{"formula": "the gas-phase dissociative electron attachment e⁻ + Mo(CO)5(PMe3) → Mo(CO)5⁻ + PMe3", "xc": "PBE0-D3(BJ)//ωB97X-D3(BJ)", "remark": "not checked against measurements", "thermochemical threshold at 0 K [eV]": 0.07}
{"formula": "the gas-phase ion-pair formation e⁻ + MgH(OMe) → Mg(OMe)⁺ + H⁻ + e⁻", "xc": "B2GP-PLYP-D3(BJ)//ωB97X-D3(BJ)", "remark": "not checked against measurements", "thermochemical threshold at 0 K [eV]": 9.74}
{"formula": "gas-phase ion-pair formation e⁻ + InMe2(SiMe3) → InMe(SiMe3)⁺ + CH3⁻ + e⁻", "xc": "B2GP-PLYP-D3(BJ)//ωB97X-D3(BJ)", "remark": "not checked against measurements", "thermochemical threshold at 0 K [eV]": 7.93}
{"formula": "the gas-phase dissociative ionization e⁻ + MoCl4Br → MoCl3Br⁺ + Cl + 2 e⁻", "xc": "r2SCAN-D4//ωB97X-D3(BJ)", "remark": "not checked against measurements", "thermochemical threshold at 0 K [eV]": 10.57}
{"formula": "dissociative electron attachment to gas-phase AsH₂(NH₂) yielding H⁻ and AsH(NH₂)", "xc": "B2GP-PLYP-D3(BJ)//ωB97X-D3(BJ)", "remark": "not checked against measurements", "thermochemical threshold at 0 K [eV]": 2.29}
{"formula": "the gas-phase dissociative ionization e⁻ + SiHFCl2 → SiHFCl⁺ + Cl + 2 e⁻", "xc": "ωB97M-V//ωB97X-D3(BJ)", "remark": "not checked against measurements", "thermochemical threshold at 0 K [eV]": 12.85}
{"formula": "the gas-phase dissociative electron attachment e⁻ + TaF4(OtBu) → TaF3(OtBu)⁻ + F", "xc": "PBE0-D3(BJ)//ωB97X-D3(BJ)", "remark": "not checked against measurements", "thermochemical threshold at 0 K [eV]": 4.70}
{"formula": "dissociative electron attachment to gas-phase C₃H₆ yielding H⁻ and CH₃CCH₂", "case": "parent molecule: propene", "xc": "B2GP-PLYP-D3(BJ)//ωB97X-D3(BJ)", "remark": "not checked against measurements", "thermochemical threshold at 0 K [eV]": 3.99}
{"formula": "gas-phase dissociative electron attachment e⁻ + SiH2(SMe) → SiH(SMe)⁻ + H", "xc": "ωB97M-V//ωB97X-D3(BJ)", "remark": "not checked against measurements", "thermochemical threshold at 0 K [eV]": 1.50}
{"formula": "the gas-phase ion-pair formation e⁻ + SiCpMe2 → SiMe2⁺ + Cp⁻ + e⁻", "xc": "B2GP-PLYP-D3(BJ)//ωB97X-D3(BJ)", "remark": "not checked against measurements", "thermochemical threshold at 0 K [eV]": 7.90}
{"formula": "gas-phase dissociative electron attachment e⁻ + Ta(NMe2)5 → Ta(NMe2)4⁻ + NMe2", "xc": "ωB97M-V//ωB97X-D3(BJ)", "remark": "not checked against measurements", "thermochemical threshold at 0 K [eV]": 3.11}
{"formula": "e + IrOCl₃ → Cl + IrOCl₂+ + 2e (dissociative ionization, gas phase)", "xc": "ωB97M-V//ωB97X-D3(BJ)", "remark": "not checked against measurements", "thermochemical threshold at 0 K [eV]": 11.82}
{"formula": "gas-phase electron-impact dissociative ionization (LiF)2 + e⁻ → LiF⁺ + LiF + 2e⁻", "xc": "PBE0-D3(BJ)//ωB97X-D3(BJ)", "remark": "not checked against measurements", "thermochemical threshold at 0 K [eV]": 13.48}
{"formula": "the gas-phase ion-pair formation e⁻ + BCl(OiPr) → BCl⁻ + OiPr⁺ (rearranged) + e⁻", "xc": "PBE0-D3(BJ)//ωB97X-D3(BJ)", "remark": "not checked against measurements", "thermochemical threshold at 0 K [eV]": 9.91}
{"formula": "gas-phase dissociative ionization e⁻ + ZrCp(NH2)3 → Zr(NH2)3 + Cp⁺ + 2 e⁻", "xc": "ωB97M-V//ωB97X-D3(BJ)", "remark": "not checked against measurements", "thermochemical threshold at 0 K [eV]": 12.46}
{"formula": "reaction Ir(PH₃)(g) + e⁻ → Ir⁻(g) + PH₃⁺(g) + e⁻", "xc": "ωB97M-V//ωB97X-D3(BJ)", "remark": "not checked against measurements", "thermochemical threshold at 0 K [eV]": 10.40}
{"formula": "the gas-phase ion-pair formation e⁻ + ZrOCl2 → ZrOCl⁺ + Cl⁻ + e⁻", "xc": "r2SCAN-D4//ωB97X-D3(BJ)", "remark": "not checked against measurements", "thermochemical threshold at 0 K [eV]": 8.66}
{"formula": "gas-phase dissociative ionization e⁻ + SiMe2F → SiMe2 + F⁺ + 2 e⁻", "xc": "ωB97M-V//ωB97X-D3(BJ)", "remark": "not checked against measurements", "thermochemical threshold at 0 K [eV]": 22.81}
{"formula": "the gas-phase ion-pair formation e⁻ + WOF4(AsH3) → WOF4⁻ + AsH3⁺ + e⁻", "xc": "B2GP-PLYP-D3(BJ)//ωB97X-D3(BJ)", "remark": "not checked against measurements", "thermochemical threshold at 0 K [eV]": 7.85}
{"formula": "dipolar dissociation (DD) channel e⁻ + MgHCl → Cl⁻ + [MgH]⁺ + e⁻ (gas phase)", "xc": "PBE0-D3(BJ)//ωB97X-D3(BJ)", "remark": "not checked against measurements", "thermochemical threshold at 0 K [eV]": 8.29}
{"formula": "gas-phase dissociative electron attachment e⁻ + ZnMe(SH) → ZnMe⁻ + SH", "xc": "PBE0-D3(BJ)//ωB97X-D3(BJ)", "remark": "not checked against measurements", "thermochemical threshold at 0 K [eV]": 2.90}
{"formula": "e + RuCl₂(NH₂) → Cl + RuCl(NH₂)+ + 2e (dissociative ionization, gas phase)", "xc": "r2SCAN-D4//ωB97X-D3(BJ)", "remark": "not checked against measurements", "thermochemical threshold at 0 K [eV]": 11.56}
{"formula": "the gas-phase ion-pair formation e⁻ + ZnH(OMe) → ZnH⁻ + OCH3⁺ (rearranged) + e⁻", "xc": "B2GP-PLYP-D3(BJ)//ωB97X-D3(BJ)", "remark": "not checked against measurements", "thermochemical threshold at 0 K [eV]": 10.18}
{"formula": "CH⁺ + NCC + 2e⁻ fragmentation channel of gas-phase HC₃N under electron impact", "case": "parent molecule: cyanoacetylene", "xc": "CCSD(T)//ωB97X-D3(BJ)", "thermochemical threshold at 0 K [eV]": 19.75}